DFT results

With r2SCAN meta-GGA, we obtain for a free-standing 1.12 nm thick (112) film of tantalum arsenide [I41md] (10-atomic-layer slab, asymmetrically terminated, topmost layer Ta, 300 K, J ∥ [1-10]) (remark: not checked against measurements; magnetic here, unlike the bulk, perhaps spuriously; functionals differ widely on its moments; very sensitive to the Fermi level) a G_ball/W of 0.898 G₀/nm, a specific ballistic conductance G_b/A of 0.0619 ×10¹⁵ S/m², a per-area ballistic conductance ratio (G/A)/(G/A)_bulk of 1.41, a σ/σ_bulk in the constant relaxation time approximation with τ = τ_bulk of 0.352 and a ratio of majority-spin to total ballistic conductance of 54 %.